DFT results

compound  space group  system  method  ΔE<sub>f</sub> [eV/atom]  experiment
Cu<sub>2</sub>MgGeSe<sub>4</sub>  #121  -  DFT-r2SCAN  -0.6  -
ZrTe<sub>7</sub>S<sub>8</sub>O<sub>32</sub>  #1  -  DFT-HSE06  -1.1  -
La4Pd8Au16H  P4/mmm  no spin  DFT-r2SCAN  -0.5  -
BaSrAuGe<sub>3</sub>  #69  -  DFT-r2SCAN  -0.7  -
Ruddlesden-Popper Sr<sub>3</sub>Fe<sub>2</sub>O<sub>6</sub>  -  -  r2SCAN+rVV10  -2.6  formation enthalpy -684.6 kcal/mol (298 K)
Na<sub>3</sub>NiF<sub>6</sub> (sodium hexafluoronickelate(III))  #14  -  r2SCAN+rVV10  -2.6  -
MgSn(SO<sub>4</sub>)<sub>3</sub>  #161  -  r2SCANh  -1.7  -
zinc-blende BP  F-43m  no spin  DFT-r2SCAN  -0.5  BP (cubic, F-43m): formation enthalpy -29 kcal/mol (295 K, from violet phosphorus)
Sr4Cu2O7  Cmmm  -  DFT-r2SCAN  -2.1  -
Sc<sub>8</sub>Co<sub>8</sub>Ga<sub>39</sub>  #139  ISPIN = 1  DFT-r2SCAN  -0.4  -
La<sub>3</sub>YO<sub>6</sub>  #206  -  DFT-r2SCAN  -3.7  -
Zr<sub>2</sub>V<sub>2</sub>FeCo  #11  -  DFT-r2SCAN  -0.1  -
RbPrO<sub>2</sub>  #166  -  DFT-r2SCAN  -2.8  -
Cu<sub>8</sub>Ga<sub>7</sub>VO<sub>16</sub>  #12  -  r2SCANh  -1.6  -
YMg<sub>4</sub>Pd  #63  -  r2SCAN+rVV10  -0.3  -
Sr<sub>3</sub>In<sub>2</sub>(PO<sub>4</sub>)<sub>4</sub>  #14  -  DFT-HSE06  -2.6  -
cubic sodium selenoantimonate  #217  -  DFT-r2SCAN  -0.9  -
BaY<sub>2</sub>NiO<sub>5</sub>  #71  -  DFT-r2SCAN  -3.1  -
Pb<sub>8</sub>Zr<sub>4</sub>Ti<sub>3</sub>SnO<sub>24</sub>  #107  -  r2SCANh  -2.5  -
Pb<sub>3</sub>Mo<sub>15</sub>Se<sub>19</sub>  #11  -  DFT-r2SCAN  -0.6  -
ordered In<sub>0.25</sub>Ga<sub>0.75</sub>Sb  #215  -  r2SCAN+rVV10  -0.2  -
Sr<sub>5</sub>Au<sub>2</sub>O<sub>8</sub>  #139  -  r2SCAN+rVV10  -2.3  -
ZrSe<sub>2</sub>S  #11  -  optB86b-vdW  -1.2  -
Sc<sub>2</sub>Ni<sub>4</sub>Ga<sub>3</sub>  #64  -  DFT-r2SCAN  -0.6  -
Ti<sub>2</sub>IrAl<sub>3</sub>  #194  ISPIN = 1  DFT-r2SCAN  -0.7  -
BaSi2  P4332  -  DFT-r2SCAN  -0.4  BaSi2 (Pnma): formation enthalpy -36.6 kcal/mol, or -0.529 eV/atom (298 K)
SrCa<sub>3</sub>La<sub>2</sub>Sb<sub>2</sub>O<sub>12</sub>  #1  -  r2SCAN+rVV10  -3.0  -
MgGeTeO<sub>6</sub>  #163  -  DFT-r2SCAN  -1.8  -
Mn<sub>2</sub>ZnN  #63  -  DFT-r2SCAN  -0.4  -
Ca<sub>3</sub>Pd<sub>4</sub>Ge<sub>4</sub>  #71  -  DFT-PBEsol  -0.8  -
LiCu<sub>47</sub>Sn<sub>16</sub>  #8  -  DFT-r2SCAN  0.0  -
CsBi<sub>4</sub>Se<sub>7</sub>  #12  -  DFT-r2SCAN  -0.6  -